First-principles data

* Ba2ScO4 in I4/mmm, #139: r2SCAN meta-GGA atomic volume 16.6 A^3/atom
* SrYScTe4 in P2/m: r2SCAN meta-GGA G-modulus 22 GPa, tensile modulus 55 GPa
* (010) Mg2Pt4Si3 surface in Cmce, #64: r2SCAN meta-GGA surface formation energy 1.19 J/m²
* Fe5Ga3Ge2 in Cmcm, #63: PBEsol+DMFT at 600 K with a fixed double counting, paramagnetic DMFT bandgap E_g in the PM phase 0.0 eV, effective mass enhancement from dynamical mean-field theory 2.86, Sommerfeld coefficient γ per formula unit from DMFT 131.1 mJ/(mol K²), largest equal-time local moment ⟨m_z²⟩^(1/2) from dynamical mean-field theory (DMFT) 2.11 Bohr magnetons, largest dynamically screened local magnetic moment along a single axis in the paramagnetic phase (DMFT) 1.36 Bohr magnetons
* nickelskutterudite (NiAs3) in Im-3, #204: PBEsol+DMFT at 600 K with a fixed double counting, paramagnetic DMFT bandgap E_g in the PM phase 0.0 eV, effective mass enhancement from dynamical mean-field theory 1.15, Sommerfeld coefficient γ per formula unit from DMFT 6.9 mJ/(mol K²), largest equal-time local moment ⟨m_z²⟩^(1/2) from dynamical mean-field theory (DMFT) 1.03 Bohr magnetons, largest dynamically screened local magnetic moment along a single axis in the paramagnetic phase (DMFT) 0.11 Bohr magnetons
* BiMg2FeO6 in R3, #146: r2SCAN meta-GGA calculated density 6.12 g/cm^3, energy relative to the most stable decomposition products 33 meV/atom, atomisation energy per atom 4.67 eV/atom
* half-Heusler ScPtBi: the relaxation of a second structure type (r²SCAN) calculated Kohn–Sham gap of the PbFCl-type polymorph relative to the original structure 0.00 eV, volume change on transformation to the PbFCl-type structure -1.9 %
* Mo2AsS2 in P21/m, #11: r2SCAN meta-GGA G-modulus 61 GPa, tensile modulus 153 GPa
* C15b Laves phase CaMgNi4: r2SCAN meta-GGA calculated density 5.93 g/cm^3, energy relative to the most stable decomposition products 7 meV/atom, atomisation energy per atom 3.86 eV/atom, density of states at the Fermi level 0.71 per eV per atom
* La2RhCu in P21/m: r2SCAN meta-GGA G-modulus 11 GPa, tensile modulus 32 GPa
* (111) CsLiSO3·2H2O surface in Cm, #8: r2SCAN meta-GGA (remark: may be polar) surface formation energy 0.32 J/m²
* CaPd7 in Fm-3m: MS2 (remark: the magnetic order is undecided) site magnetic moment (max.) 0.20 Bohr magnetons, volume magnetization μ_0M 0.12 T, unsigned degree of spin polarisation at E_F 41 %, magnetic energy difference ΔE = E_other − E_FM (lowest-energy other order) 1 meV per magnetic atom
* Ca2RuIrO6 in C2/m, #12: r2SCAN meta-GGA G-modulus 87 GPa, tensile modulus 224 GPa
* Cs2Ta3Br9 in C2/m, #12: r2SCAN meta-GGA G-modulus 3 GPa, tensile modulus 7 GPa
* Rb2NiO2 in I4/mmm, #139: spin-polarised G₀W₀@HSE06 HSE06+G0W0 offset of the lowest empty d level above the conduction band minimum 0.00 eV
* La8Ge5Te in I-4, (301) surface: r2SCAN meta-GGA surface formation energy 0.92 J/m²